Calculations on Irᵢ in alpha-quartz SiO₂ in P3₂21 (total spin moment of 1 μB in the 0 charge state and 0 μB in the -1 charge state) with r²SCAN (remark: such values missed their lab check) yield an emission FWHM at 0 K for electron capture in charge state 0 of 0.52 eV and a full width at half maximum of the emission band at 0 K for hole capture at charge -1 of 0.53 eV.

Calculations on Zn at the coincidence interface of Ru(0001) with β-Si3N4(0001) (one solute atom per 1.58 nm², matched at 25:3 surface cells, rotated by 30°, Si3N4 strained by 2.6% and 2.6%) with RPBE (remark: not checked against measurements; an idealized interface, with no sites tried inside the Si3N4) yield a segregation energy at the most stable site, relative to a substitutional site in bulk Ru (negative = favorable segregation) of -1.12 eV.

Calculations on the reaction Al(CH3)3(g) → Al(CH3)2* + CH3* (dissociative adsorption) at two atoms of one trimer (bare As and bare As) on clean GaAs(111)B-2×2 (1.66 nm² cell) with HSE06-D3(BJ)//r2SCAN+rVV10 (remark: r2SCAN+rVV10 missed its lab check on barriers) yield an activation energy from the adsorbed state of 1.45 eV, an E_TS − E(separated reactants) of 0.65 eV, a reverse barrier height E_b,rev of 1.86 eV and an energetic span δE, max(E_j − E_i) with state j after state i of 1.45 eV.

Calculations on the reaction Si2H6(g) → Si2H5* + H* (dissociative adsorption) at the two atoms of one dimer (bare Ge and bare Ge) on clean Ge(001)-2×1, strained by −1.5% in its plane (2.48 nm² cell) with r2SCAN+rVV10 yield a TS distance between the Si and Ge atoms that become bonded of 2.77 Å, a TS distance between the H and Ge atoms that become bonded of 1.68 Å, a transition-state interatomic distance of the Si–H bond broken in the reaction of 1.77 Å and a lower bound on the TS imaginary frequency of 221 cm-1.

Calculations on a Ga atom (neighbours O at 1.83, 1.85, 1.86 and 1.87 Å; nearest metal Ga at 2.99 Å) in amorphous indium gallium zinc oxide with an atomic ratio of In:Ga:Zn = 1:1:4 (defect-free, melt-quenched sample 3) with r2SCAN ΔSCF (remark: not checked against measurements; a learned potential made the glass) yield a Ga 2p core-level binding energy shift relative to the Ga average in the defect-free film of -0.04 eV.

Calculations on (Al, Si)-codoped Hf₀.₅Zr₀.₅O₂ in the antipolar Pbca structure (6.25% and 3.12% cation substitution, respectively, with compensating vacancies at 1.56% of O sites) (fully relaxed Zr₁₅Hf₁₄Al₂SiO₆₃ supercell, one special quasi-random structure) with HSE06 on r2SCAN+rVV10 geometries (remark: not checked against measurements) yield a computed energy gap (counting any defect levels) of 5.24 eV.

With PBE0-D3(BJ)/SMD//B3LYP-D4, we obtain for aqueous Y-O scission with H₃PO₄ as the etching species (Y(OH)F(H₂O)-OY(OH)₂(H₂O) cluster for Y₂O₃) (3 extra explicit H2O, [etchant] = 1 M, incoming ligand coordinates to the metal first) (remark: this method missed its lab check; includes the metal's uptake of water; the metal may hold too few waters; forms with a further bridge, which can be much lower, were left out) a G(reactant complex) − G(separated reactants) at 25 °C of -118.2 kJ mol⁻¹, a G(TS1) − G(separated reactants) for Y–O formation at 25 °C of -107.2 kJ mol⁻¹, a relative free energy ΔG of IM1 at 25 °C (bond still intact, new ligand other than water at the metal centre, separated reactants taken as zero) of -141.7 kJ mol⁻¹, a G_rel(TS2) at 25 °C (Y–O bond making, isolated reactants = 0) of -134.7 kJ mol⁻¹, a free energy of intermediate 2, with the bond unbroken and a new non-aqua ligand on the metal centre, relative to the isolated reactants at 25 °C of -152.0 kJ mol⁻¹ and a ΔG of INT3 vs. separated reactants (bond intact, new ligand other than H2O on the metal, 25 °C) of -127.1 kJ mol⁻¹.

With LAK on r2SCAN geometries, we obtain for Fd-3m Ge_(1−x)Sn_x with x = 1.56% (6.8×10²⁰ substitutional Sn atoms per cm³) (periodically doped with neutral impurities, r2SCAN cell parameters from before doping, excluding SOC, CB edge read at the L point) (remark: not checked against measurements) a ΔE of the lowest split CBM level (doped minus undoped) of -0.004 eV, a spectral weight of the lowest sublevel of the split CBM of 85 %, a ΔE of the second-lowest split CBM level (doped minus undoped) of 0.157 eV and a spectral weight of the second-lowest level formed by splitting of the conduction band edge E_c of 13 %.

Calculations on Re on Ge's site in α-GeTe in R3m with DD-RSH-CAM (remark: a charge may not be stable; this method missed its lab check) yield a most positive stable charge state of 2 e and a lowest thermodynamically stable charge state of -1 e.

Calculations on the gas-phase reaction ZrEtCl3 → ZrCl3 + Et with ωB97M(2)//PBE0-D3(BJ) (remark: not checked against measurements) yield a bond-breaking enthalpy at 298 K of 275.1 kJ mol⁻¹.

Calculations on intact adsorbed Ti(OiPr)4 on hydroxylated α-Al₂O₃ (0001) facet with bridge-bonded OH at a surface concentration of 15.3/nm² (adsorbed at a surface density of 0.73 × 10¹⁴ per cm²) with r2SCAN on r2SCAN+rVV10 geometries yield a change in the vacuum energy level from the adsorbate-free to the adsorbate-covered surface of -0.35 eV.

Calculations on interstitial H in amorphous Ga2O3 (mean over sites) with HISS (remark: a learned potential made the glass; not checked against measurements; in r2SCAN it would probably ionise first at some sites) yield a lowest elementary-step migration energy of metal-bound H to another metal, charge -1 of 0.96 eV.